First-principles data

With r2SCAN on HSE06 geometries, we obtain for W_i in gallium arsenide (charge +1, spin 1/2, about C3v symmetry, nucleus: As with 4 Ga at 2.37 to 2.46 Å, 5.11 Å from the atom with the most spin) (remark: the isotropic part lacks core polarization; in a test radical the isotropic part was over 25% off the all-electron value) a ⁷⁵As isotropic hyperfine coupling constant a_iso of 66.3 MHz and an axial hyperfine interaction parameter b for ⁷⁵As (where A∥ = a + 2b) of 13.5 MHz.